{"formula": "Ni3In2Te2", "sg": "C2/m, #12", "case": "+1.5% biaxial strain in the (100) plane", "xc": "vdW-DF-C09", "density of states within about 0.2 eV of the Fermi energy [states/eV per atom]": 0.529, "elastic strain energy [meV atom⁻¹]": 3.466, "mean in-plane stress (negative in compression) [GPa]": 1.641}